Simulation summary

| compound | case | functional | remark | result |
|---|---|---|---|---|
| otherwise H-terminated Ge(110) | those unreacted Ge-H bonds that were held in place (8 per cell) around the step B2H6(g) → BH3* + BH3(g) (at two bonded surface atoms (bare Ge and bare Ge)), 1.4 nm² cell | finite-field PBEsol | not checked against measurements; the product may have lower forms; each bond is taken as a local mode | total integrated IR intensity of their stretching bands after the step (out-of-plane polarization) 106 km/mol |
| otherwise H-terminated Si(110) | those unreacted Si-H bonds that were held in place (9 per cell) around the step GeH4(g) → GeH3* + H* (at two bonded surface atoms (bare Ge and bare Ge)), 1.3 nm² cell | finite-field PBEsol | not checked against measurements; each bond is taken as a local mode | total infrared stretching intensity before the reaction step, polarised perpendicular to the surface 65 km/mol |
| hydroxylated m-HfO2(001) with 7.6 bridging OH/nm² | those unreacted O-H bonds that were held in place (3 per cell) around the step O-H* + O-MoO2Cl* → (O)2MoO2* + HCl (earlier: MoO2Cl2 binds at O-H and loses Cl as HCl), 1.1 nm² cell | finite-field PBEsol | not checked against measurements; each bond is taken as a local mode | total infrared stretching intensity before the reaction step, polarised perpendicular to the surface 20 km/mol |
| GaAs(110) passivated with one OH group on every outermost Ga and one H atom on every outermost As | those unreacted O-H bonds that were held in place (1 per cell) around the step O-H* + MoO2Cl2 → O-MoO2Cl* + HCl, 1.4 nm² cell | finite-field PBEsol | not checked against measurements; the product may have lower forms; each bond is taken as a local mode | total integrated IR intensity of their stretching bands after the step (out-of-plane polarization) 3 km/mol |